We ran DFT-PBEsol on the Mo adatom on Mo/Si-terminated C11b MoSi2(103) (ideal cut) (remark: the same calculation in r2SCAN missed its lab check on pure metals' adatoms; its lowest form is Mo on Si's site plus Si adatom; this ideal face wouldn't be stable in equilibrium; may not be converged with the cell's size) and found that its sum of formation and migration energies for diffusion along [010], stoichiometric composition at 300 °C is 2.77 eV.
We ran DFT-r2SCAN on the W adatom on the Si-terminated (101) surface of C11b WSi2 (ideal cut, lowest-energy termination) (remark: this method missed its lab check on pure metals' adatoms; uses lower magnetic states in which it wasn't relaxed; this ideal face wouldn't be stable in equilibrium; may not be converged with the cell's size) and found that its sum of formation and migration energies for diffusion along [010], stoichiometric composition at 300 °C is 3.29 eV.